Compound & Space group & Theory & Result \\
\hline
Mo$_2$Nb$_2$Hf & Cmcm & r2SCAN & reflectance (450 nm) 53 %; reflectance (550 nm) 57 %; reflectance (633 nm) 60 %; reflectance (650 nm) 60 % \\
Rb$_5$Te$_3$ & I4/m & HSE06 & calculated band gap 1.05 eV \\
Ir$_2$La$_3$O & C2/c & r2SCAN & energy of formation -1.48 eV/atom \\
PaSc$_3$K$_4$S$_8$ & R$\bar{3}$m & r2SCAN & nearest neighbours (Sc–S) 2.65 Å; nearest neighbours (Pa–S) 2.74 Å; nearest neighbours (K–S) 3.09 Å \\
Ga$_3$ZnRh$_4$Ca$_2$ & P$\bar{4}$m2 & r2SCAN & elastic constant (C11) 160 GPa; elastic constant (C12) 75.5 GPa; elastic constant (C13) 101 GPa; elastic constant (C33) 151 GPa; elastic constant (C44) 30.0 GPa; elastic constant (C66) 37.9 GPa \\
TcCsF$_6$ & R$\bar{3}$m & r2SCAN & mean electron mass 12.00 m_e \\
La2AgAuSi2 & P-6m2 & r2SCAN & calculated band gap with spin-orbit coupling 0.00 eV \\
CsTe2O6 & Fd-3m & r2SCAN & interband ε2 (0.5 eV) 13; interband ε2 (0.75 eV) 12; interband ε2 (1 eV) 16; interband ε2 (1.25 eV) 9.8; interband ε2 (1.5 eV) 3.6; interband ε2 (2 eV) 0.77 \\